First-principles data

| Formula | Space group | Case | Functional | Remark | Result |
|---|---|---|---|---|---|
| NbZr2LaO8 | I-4 | - | PBEsol | - | wavenumber of the lowest-lying optical phonon at the Brillouin zone centre (negative if imaginary) 77.91 cm-1; mean high-frequency relative permittivity 5.395; n∞ (orientational average) 2.323; ne − no -0.020 |
| Sn3Ge2C | I-4m2 | uniaxial [001] strain of -1% | HSE06 | - | atomic volume 23.8 Å3/atom |
| RbNaTe | P4/nmm | - | PBEsol | - | wavenumber of the lowest-lying optical phonon at the Brillouin zone centre (negative if imaginary) 51.69 cm-1; mean high-frequency relative permittivity 4.338; direction-averaged lattice contribution to the thermal conductivity at 300 K 1.389 W/(m·K); basal-plane (⊥ c) lattice thermal conductivity at T = 300 K 1.552 W/(m·K); lattice thermal conductivity κL along c at 300 K 1.062 W/(m·K); orientation-averaged phonon thermal conductivity at 300 K for isotopically pure material 1.399 W/(m·K) |
| MgCa4Te2S3 | Imm2 | - | HSE06 | doubtful: the cell and its end members may not have kept one structure | mixing energy relative to Ca4MgS5 and Ca4MgTe5 in the Immm structure 77.45 meV per atom |
| Cu7FeCo2 | Pm | - | EAM (force field) | - | VRH shear modulus G 49.74 GPa; Hill Young's modulus EH 133.1 GPa; maximum zone-centre vibrational frequency of the computational cell 289.2 cm-1; ν (Hill average) 0.338; isotropic aggregate VP 4.806 km s⁻¹; S-wave velocity of the polycrystalline material 2.379 km s⁻¹ |
| ordered Ba0.5Sr0.25Ca0.25O | P2/m | - | r2SCAN | - | calculated energy band gap 2.77 eV |
| ordered YPd2Al0.5Ga1.5 | Amm2 | - | r²SCAN+rVV10 | - | calculated energy band gap 0.00 eV |
| ZnNi2Sc3 | P4/mmm | +2.4% biaxial strain parallel to (100) | PBEsol | without LO-TO splitting | ω_max(Γ) 261 cm-1 |